lone Zn adatom on the H-terminated diamond(111) surface, one H per top-layer C atom; transition-state theory on HSE06//r2SCAN+rVV10 (remark: the same calculation in r2SCAN+rVV10 missed its lab check on barriers; a barrier under about 0.01 eV isn't resolved; the prefactor is assumed, and may be tenfold off; only a scale, as the barrier is under 3 kT); Γ_hop per path in the easiest direction at 25 °C: 5.7e+12 s⁻¹; Γ_hop per path in the easiest direction at 100 °C: 7.3e+12 s⁻¹; Γ_hop per path in the easiest direction at 250 °C: 1e+13 s⁻¹; Γ_hop per path in the easiest direction at 400 °C: 1.4e+13 s⁻¹
HfZrO4 (Pc), W on Hf's site next to a vacancy of Zr, polar orthorhombic phase, Hf and Zr in alternate (001) planes, charge -3, spin 1/2, about C1 symmetry, nucleus: O with 1 W at 1.77 Å and 1 Zr at 2.20 Å, 1.77 Å from the atom with the most spin; hybrid DFT (HSE06); p contribution to the site's PAW-sphere spin magnetisation: -0.028 electrons
amorphous In-Zn oxide (In:Zn = 1:2), In atom (with a share of the trapped electrons; neighbours O at 2.16, 2.17, 2.22 and 2.34 Å; nearest metal Zn at 2.80 Å; 1.85 Å from the defect) at an O vacancy holding one H (charge -1; as H on metal; the missing O was bonded to 2 In and 2 Zn; nearest metals In at 1.9 Å, Zn at 2.1 Å, Zn at 2.1 Å, In at 2.2 Å and Zn at 3.5 Å); LAK ΔSCF on r2SCAN geometries (remark: not checked against measurements; a learned potential made the glass; it may ionize in a larger cell; metals trap two of the electrons, and in HSE06 such forms are almost never as stable as charge +1; without the cell's charged background, about 0.2 eV higher per unit of positive charge); XPS chemical shift ΔEb of the In 3d level relative to its mean in the defect-free film: -0.73 eV
MoSi2 (I4/mmm), interstitial F, under 1 bar of F2, if no compound forms; r2SCAN+rVV10 on rescaled r2SCAN geometries (remark: not checked against measurements); log10 of the equilibrium concentration of dissolved F in atoms per host atom at 100 °C: -36.1; log10 of the equilibrium concentration of dissolved F in atoms per host atom at 400 °C: -21.8; log10 of the equilibrium concentration of dissolved F in atoms per host atom at 800 °C: -15.1